compound  space group  case  functional  calculated band gap Eg [eV]
W₃S₂Se₄  P3m1, #156  +0.5% axial strain in the [11-20] direction  HLE16  0.48